- ZrSnO$_{4}$ in P$\bar{3}$m1: LDA calculated smallest direct gap 2.649 eV
- ordered Cd$_{0.2}$Mg$_{0.8}$Se in I$\bar{4}$m2: SevenNet-0+D3(BJ) (machine-learned potential) mean atomic volume 26.5 Å³/atom
- W$_{2}$MoO$_{9}$ in Cmmm, -0.75% biaxial strain in the (001) plane: HSE06@PBE calculated electronic band gap 1.86 eV
- CaMgF4 in P4/mmm: GW (G0W0 from PBE) calculated smallest direct gap 10.02 eV